Simulation summary

formula & space group & method & result \\
\hline
orthorhombic SrMg₂Rh & Cmcm & r²SCAN & orbital-resolved DOS at EF for Sr 4d (eV⁻¹ per Sr atom) 0.57; orbital-resolved DOS at EF for Rh 4d (eV⁻¹ per Rh atom) 0.40 \\
tetragonal ScHf₄N₄ & I4/m & r²SCAN & orbital-resolved DOS at EF for Sc 3d (eV⁻¹ per Sc atom) 0.62; orbital-resolved DOS at EF for Hf 5d (eV⁻¹ per Hf atom) 0.42; orbital-resolved DOS at EF for N 2p (eV⁻¹ per N atom) 0.094 \\
orthorhombic Pt₂TiGa & Pmmn & r²SCAN & orbital-resolved DOS at EF for Pt 5d (eV⁻¹ per Pt atom) 0.31; orbital-resolved DOS at EF for Ti 3d (eV⁻¹ per Ti atom) 1.26; orbital-resolved DOS at EF for Ga 4s (eV⁻¹ per Ga atom) 0.043; orbital-resolved DOS at EF for Ga 4p (eV⁻¹ per Ga atom) 0.33 \\
tetragonal Y₂MgIr₃Si₄ & P-4m2 & r²SCAN & orbital-resolved DOS at EF for Y 4d (eV⁻¹ per Y atom) 0.54; orbital-resolved DOS at EF for Ir 5d (eV⁻¹ per Ir atom) 0.45; orbital-resolved DOS at EF for Si 3p (eV⁻¹ per Si atom) 0.30 \\